DFT results

[RPBE] N at the Σ9 (111)/(-1-15)[1-10] asymmetric tilt grain boundary in fcc Cu, one solute atom per 1.00 nm² (remark: the same calculation in r2SCAN missed its lab check): energy change on moving the solute from an interstitial site in bulk Cu to the most stable segregation site = -0.39 eV